First-principles data

According to r2SCAN with an RPA correction, the double Shockley stacking fault (6,2) on (0001) in SiC in P63mc (4H polytype, Zhdanov numbers counted towards the Si face) (remark: not checked against measurements) has a fault energy per unit area of -10.7 mJ/m².